[r2SCAN meta-GGA] barium divanadate(110) slab (C2/m), top layer O, then O and Ba, from the bulk band edges: electron affinity χ = 2.3 eV
[r2SCAN+rVV10] C₆H₆CdN₁₀O₂S(101) slab (P-1), top layer NS, then N, from the bulk band edges: electron affinity χ = 3.0 eV